Calculated properties

Na6TiCl8 in R-3m by r2SCAN+U → first-neighbor distance r(Ti–Cl) 2.59 Å, first-neighbor distance r(Na–Cl) 2.79 Å
ordered Mg0.5Zn0.5Ag in I-4m2 by DFT-r2SCAN → stiffness coefficient c11 97.6 GPa, stiffness coefficient c12 90.6 GPa, stiffness coefficient c13 67.7 GPa, stiffness coefficient c33 126 GPa, stiffness coefficient c44 52.4 GPa, stiffness coefficient c66 65.0 GPa
RhPd4Pt15 in P4/mmm by DFT-r2SCAN → cell volume per atom 15 Å³ per atom
BaGeOF4 in Pbcm by DFT-r2SCAN → energy offset between the first and second valence bands 0.00 eV
ScZr2Ag in Pmma by DFT-r2SCAN → compression modulus 89 GPa
ScB4 in P4/mbm by DFT-r2SCAN → imaginary part of the dielectric constant due to interband transitions at 3 eV 7.7, imaginary part of the dielectric constant due to interband transitions at 5 eV 7.7
GaSbS in Cmc21 by r2SCAN+rVV10 → real part of the dielectric function at 633 nm 0.89, dielectric loss factor ε″ at 633 nm wavelength 2.3
CsBaVS4 in Pnma by DFT-HSE06 → computed energy gap 2.4 eV